r2SCAN+U gives triclinic O24 Sc7 V9 (space group No. 1) a shear modulus of 84 GPa and a Young's modulus of 222 GPa.
r²SCAN predicts that monoclinic B3 F2 Li1 Nd6 O13 (space group No. 15) has a shear modulus of 60 GPa and a Young's modulus of 157 GPa.
r2SCAN+rVV10 predicts that 15R-ZnS (space group R3m) has a shear modulus of 35 GPa and a Young's modulus of 92 GPa. As measured, ZnS (cubic, F-43m) has a shear modulus of 33 GPa (polycrystal, 293 K, isotropic average from single-crystal data). As measured, ZnS (phase not stated) has a Young's modulus of 75 GPa (CVD material).
r2SCAN+U predicts that Cu6CrO8Br (space group Fm-3m) has a shear modulus of 57 GPa and a Young's modulus of 154 GPa.
r²SCAN predicts that orthorhombic In4 Li3 Y1 (space group No. 42) has a shear modulus of 25 GPa and a Young's modulus of 63 GPa.
r²SCAN gives tetragonal C2 Ca11 N10 (space group No. 136) a shear modulus of 32 GPa and a Young's modulus of 83 GPa.
r²SCAN predicts that tetragonal Ag1 Al1 Cd2 Se4 (space group No. 121) has a shear modulus of 17 GPa and a Young's modulus of 45 GPa.
r²SCAN gives hexagonal Au3 Sr7 (space group No. 186) a shear modulus of 8 GPa and a Young's modulus of 22 GPa.